Compound & Symmetry & Theory & Average distance between Br and its 20 nearest neighbours [Å] \\
\hline
Pb$_4$O$_2$F$_2$IBr & #35 & HSE06 & 3.875 \\